Calculated properties

In3Ga2AlGeSb5 (Fmm2) (far configuration) was studied in optB86b-vdW, where its computed gap between the highest occupied and lowest unoccupied levels equals 0.000 eV. Within DFT-r2SCAN, Zn substituting for In in InGa5Sb6 (P1) (1 in 4) is found to have a computed gap between the highest occupied and lowest unoccupied levels of 0.000 eV. Within DFT-PBEsol, substitutional Pb on the Ga site (Pb_Ga) (site 4 of 8) in ordered GaAs0.5Sb0.5 (Cm) (1 in every 24 substituted) is found to have a computed gap between the highest occupied and lowest unoccupied levels of 0.000 eV. Within DFT-HSE06, substitutional Sb on the Ge site (Sb_Ge) (next to 1 Se) in ordered GeSe0.25Te0.75 (Pmc21) (x_Sb = 12.5%) is found to have a computed gap between the highest occupied and lowest unoccupied levels of 0.000 eV. Sb substituting for W (next to 6 Se) in WMoSeTe3 (P3m1) (25% Sb) was studied in DFT-HSE06, where its computed gap between the highest occupied and lowest unoccupied levels equals 0.000 eV. Substitutional As on the Ni site (As_Ni) (site 2 of 3) in Ba6Ni5O15 (R32) (1 in every 5 substituted) was studied in DFT-HSE06, where its computed gap between the highest occupied and lowest unoccupied levels equals 1.718 eV, its total spin magnetic moment of the cell equals 3 Bohr magnetons and its largest single-site spin moment (m_max) equals 1.681 Bohr magnetons. Sn substituting for Se in chalcopyrite CuAlSe2 (I-42d) (1 in 16) was studied in DFT-PBEsol, where its computed gap between the highest occupied and lowest unoccupied levels equals 0.000 eV. A neutral missing Ga atom (v_Ga) (site 3 of 4) in ordered In0.5Ga0.5As0.375Sb0.625 (P1) (supercell of 32 atoms) was studied in DFT-HSE06, where its computed gap between the highest occupied and lowest unoccupied levels equals 0.000 eV. Within MN15, neutral interstitial Sr (Sr_i) in Sr2LuBiO6 (C2/m) (supercell of 30 atoms) is found to have a computed gap between the highest occupied and lowest unoccupied levels of 3.397 eV. Within HISS, substitutional Pb on the Tl site (Pb_Tl) in Cs2TlVSe4 (I-42m) (1 in every 4 substituted) is found to have a computed gap between the highest occupied and lowest unoccupied levels of 1.758 eV, a total spin magnetic moment of the cell of 1 Bohr magnetons and a largest single-site spin moment (m_max) of 1.041 Bohr magnetons. Si substituting for B in In2AlBAs4 (Amm2) (1 in 4) was studied in HSEsol (remark: doubtful: a missing or small moment may come from starting with too little spin, or none), where its computed gap between the highest occupied and lowest unoccupied levels equals 0.000 eV, its total spin magnetic moment of the cell equals 0.000 Bohr magnetons and its largest single-site spin moment (m_max) equals 0.000 Bohr magnetons. Within DFT-PBEsol, substitutional Zn on the Cu site (Zn_Cu) in CuHg2InS4 (Pmn21) (1 in every 4 substituted) is found to have a computed gap between the highest occupied and lowest unoccupied levels of 0.000 eV. Si substituting for O in SrRu2O6 (P-31m) (5.56% Si) was studied in DFT (LDA), where its computed gap between the highest occupied and lowest unoccupied levels equals 0.000 eV. A neutral missing Cl atom (v_Cl) in double perovskite Cs2NaFeCl6 (supercell of 30 atoms) was studied in DD-r2SCANH, where its computed gap between the highest occupied and lowest unoccupied levels equals 1.498 eV, its total spin magnetic moment of the cell equals 14 Bohr magnetons and its largest single-site spin moment (m_max) equals 4.295 Bohr magnetons. ordered HgS0.5Se0.5 (I-42d) was studied in DFT (LDA), where its computed gap between the highest occupied and lowest unoccupied levels equals 0.000 eV. A neutral missing Mn atom (v_Mn) in Mn3Sn2S2 (R-3m) (supercell of 28 atoms) was studied in DFT (LDA) (remark: doubtful: the moment doesn't fit the electron count, so bands are partly filled on this k-mesh), where its computed gap between the highest occupied and lowest unoccupied levels equals 0.000 eV.